DFT results

| compound | symmetry | system | method | remark | result | measured |
|---|---|---|---|---|---|---|
| TiAs | Fm-3m | - | DFT-r2SCAN | - | cohesive energy 4.73 eV/atom | - |
| SrTl2 | P63/mmc | - | DFT-r2SCAN | - | density 8.71 g/cm³; energy above competing phases -47 meV/atom; cohesive energy 2.43 eV/atom; states at Fermi level 0.19 per eV per atom | - |
| rhombohedral HgIn₄P₄S | R3m | - | r2SCAN+rVV10 | without LO-TO splitting | highest zone-center phonon frequency 341 cm-1 | - |
| tetragonal chromium disilicide | I4/mmm | - | DFT-PBEsol | - | calculated band gap 0.0 eV | CrSi2 (P6222): band gap = 0.3 eV (approximate value) |
| rhombohedral KTa₃S₆ | R3̄ | - | r2SCAN+rVV10 | - | density 5.44 g/cm³; energy above competing phases 104 meV/atom; cohesive energy 5.71 eV/atom; states at Fermi level 0.54 per eV per atom | - |
| triclinic BaAl₂TiSe₆ | P1 | - | DFT-PBE | - | density 4.19 g/cm³; energy above competing phases 111 meV/atom; cohesive energy 4.13 eV/atom | - |
| monoclinic GaAlV₂O₈ | P2 | - | DFT-r2SCAN | - | density 4.83 g/cm³; cohesive energy 5.75 eV/atom | - |
| rhombohedral mercury(I) iodide | R3̄m | - | HSE06+D3 | - | calculated least direct gap 2.75 eV; density 6.95 g/cm³ | HgI (tetragonal, I4/mmm): density = 7.7 g/cm³ (298 K) |
| monoclinic CaGaSiN₃ | Cm | - | DFT-HSE06 | - | formation energy -1.0 eV/atom | - |
| LiCdVO4 | Pc | - | DFT-r2SCAN | - | density 3.90 g/cm³; energy above competing phases 74 meV/atom; cohesive energy 4.84 eV/atom | - |
| orthorhombic silver(I) sulfate | - | - | DFT-r2SCAN | - | density 5.40 g/cm³; cohesive energy 3.85 eV/atom | density = 5.45 g/cm³ (orthorhombic) |
| orthorhombic bismuth trioxide | Iba2 | - | r2SCAN+rVV10 | - | density 9.10 g/cm³; energy above competing phases 19 meV/atom; cohesive energy 4.05 eV/atom | Bi2O3 (P21/c): cohesive energy = 1735.6 kJ/mol (298 K, standard enthalpy of atomisation); Bi2O3 (bismite, P21/c): density = 9 g/cm³ |
| CdTh(PO4)2 | P-1 | temperature: 300 | Boltzmann equation in r2SCAN | - | mean lattice thermal conductivity in r2SCAN at 300 K 2 W/(m K); lattice thermal conductivity in its worst direction at 300 K by the Boltzmann equation in r2SCAN 1.70 W/(m K); ratio of the best direction's lattice thermal conductivity to the worst's at 300 K by the Boltzmann equation in r2SCAN 1.37; mean width of the phonons, as a share of their frequency, in r2SCAN at 300 K 2.7 %; share of the lattice thermal conductivity that is tunnelling between modes at 300 K by the Boltzmann equation in r2SCAN 20 % | - |
| rhombohedral LaOsI | R3̄m | - | r2SCAN+rVV10 | - | density 7.96 g/cm³; energy above competing phases 58 meV/atom; cohesive energy 5.66 eV/atom; states at Fermi level 0.43 per eV per atom | - |
| rhombohedral TlYSe₂ | R3̄m | temperature: 300 | DFT-r2SCAN | - | ratio of the best direction's lattice thermal conductivity to the worst's at 300 K by the Boltzmann equation in r2SCAN 1.63; share of the lattice thermal conductivity that is tunnelling between modes at 300 K by the Boltzmann equation in r2SCAN 5 %; share of the heat-carrying phonons' scattering that is by four-phonon collisions at 300 K by the Boltzmann equation in r2SCAN 23 % | - |
| tetragonal BaTi₂P₂O | P4/mmm | - | DFT-PBEsol | - | density 4.74 g/cm³; states at Fermi level 0.62 per eV per atom | - |